## HfWSi (#62)
DFT (r2SCAN) results
a-axis lattice constant: 6.911 Å
b-axis length: 3.499 Å
cell parameter along the c axis: 8.158 Å

## MgSn<sub>5</sub>Te<sub>6</sub> (#12), (010) surface plane, 19.8 Å thick film
rVV10 results
ionization potential: 4.63 eV

## Hf4NO (P-1), neutral B interstitial, 36-atom cell
HSE12 results
DOS within ~0.4 eV of E<sub>F</sub>: 0.292 states/eV per atom

## Sc<sub>3</sub>RhNi<sub>2</sub>Sn<sub>3</sub> (#189)
hybrid DFT (HSE06) results
calculated bandgap: 0.00 eV